We ran HSE06 on a S atom occupying an O lattice site (S_O) (2-fold site) in monoclinic Cu2IrO5 (C2/c) (1 out of 30) and found that its density of states within about 0.4 eV of the Fermi level is 0.354 states/eV per atom.

We ran LDA on tetragonal Sn3Y5 (I4/mcm) and found that its density of states within about 0.4 eV of the Fermi level is 1.060 states/eV per atom.

We ran rev-vdW-DF2 on trigonal W3NbSe6Te2 (P3m1) and found that its density of states within about 0.4 eV of the Fermi level is 0.260 states/eV per atom.

When a Ca atom occupying a Zr lattice site (Ca_Zr) in rocksalt ZrN (1 out of 27) is calculated with HISS, the density of states within about 0.4 eV of the Fermi level is 0.233 states/eV per atom.